First-principles data

At the HSE06 level, C_O-Sn_In in c-indium(III) oxide (in its lowest form at each charge) (remark: the supercell may bias an open shell's anisotropy; not checked against measurements) shows a lower bound over defect orientations of the formation energy change per unit tensile biaxial strain in the (001) plane, defect charge 0 of -57 meV/%, a max. slope of formation energy vs. (001) biaxial tensile strain across orientational variants of the defect, charge 0 of -4 meV/%, a lowest slope of formation energy vs. tensile strain among defect orientations, uniaxial stress along [110], charge 0 of -28 meV/% and a strain derivative of the defect formation energy for uniaxial stress along [110] (tensile strain positive), charge state 0, maximum over defect orientations of 3 meV/%.
According to HSE06, In_Sn-Nb_Sn in cassiterite (stannic oxide) (in its lowest form at each charge) (remark: the supercell may bias an open shell's anisotropy; not checked against measurements) has a dΔE_f/dε for (001) in-plane biaxial strain (positive in tension), q = +1, εF = 0 at the VBM of -52 meV/% and a strain coefficient of the formation energy for uniaxial stress along [100], tension positive, charge state q = +1, EF = VBM of -11 meV/%.
According to DD-r²SCAN, N_O-Y_Hf in baddeleyite-type hafnia (in its lowest form at each charge) (remark: the supercell may bias an open shell's anisotropy; not checked against measurements) has a dΔE_f/dε for (001) in-plane biaxial strain (positive in tension), q = +3, εF = 0 at the VBM of -140 meV/% and a strain coefficient of the formation energy for uniaxial stress along [100], tension positive, charge state q = +3, EF = VBM of -73 meV/%.
According to HSE06, C_Si-Sn_Si in low quartz (silicon dioxide) (in its lowest form at each charge) (remark: the supercell may bias an open shell's anisotropy; not checked against measurements) has a dΔE_f/dε for (001) in-plane biaxial strain (positive in tension), q = +1, εF = 0 at the VBM of 27 meV/%, a strain sensitivity of the defect formation energy under [100] uniaxial tensile stress, signed minimum over orientations (q = +1, Fermi level at VBM) of -26 meV/% and a max. dE_f/dε over orientations (uniaxial stress ∥ [100], tensile ε > 0, q = +1, EF = E_VBM) of 86 meV/%.